At the r2SCAN level, cubic SrMoO3 (space group Pm-3m) shows an a* minus b* in the CIE L*a*b* colour space of -65.
At the r2SCAN level, SrOsO3 (space group Pm-3m) shows an a* minus b* in the CIE L*a*b* colour space of -46.